DFT results

| Crystal | Symmetry | System | Theory | Result | measured |
|---|---|---|---|---|---|
| PtVO4 | Pmc21 | - | r2SCAN+U | mass per unit volume 7.58 g/cm^3; E_compound − E_competing phases 93 meV/atom | - |
| Lu2W3O12 | Pbcn | - | r²SCAN | mass per unit volume 5.29 g/cm^3; E_compound − E_competing phases -5 meV/atom; E_coh 6.75 eV atom⁻¹ | - |
| strontium magnesium antimonide (SrMg2Sb2) | P-3m1 | - | r²SCAN | mass per unit volume 4.15 g/cm^3; E_compound − E_competing phases -119 meV/atom; E_coh 3.00 eV atom⁻¹ | density = 4.2 g/cm³ (Al2CaSi2 type, X-ray density) |
| Ti-Ta compound Ti2Ta | P6/mmm | - | r²SCAN | mass per unit volume 8.67 g/cm^3; E_compound − E_competing phases 51 meV/atom; E_coh 5.73 eV atom⁻¹; density of states at the Fermi level 0.76 per eV per atom | - |
| calcium-ferrite-type CaCo2O4 | - | - | r2SCAN+rVV10 | mass per unit volume 5.71 g/cm^3; E_compound − E_competing phases 18 meV/atom; E_coh 5.34 eV atom⁻¹ | - |
| Mn-Cd-In-Pb compound MnCd2In4Pb2 | Immm | - | r²SCAN | mass per unit volume 8.34 g/cm^3; E_coh 2.21 eV atom⁻¹; density of states at the Fermi level 0.451 per eV per atom | - |
| tin bismuth antimonide (SnBi2Sb2) | P3m1 | no spin | r2SCAN+rVV10 | mass per unit volume 8.26 g/cm^3; E_coh 2.81 eV atom⁻¹; density of states at the Fermi level 0.303 per eV per atom | - |
| SbTe4 | P21/m | - | rev-vdW-DF2 | mass per unit volume 6.48 g/cm^3; E_compound − E_competing phases 32 meV/atom; density of states at the Fermi level 0.36 per eV per atom | - |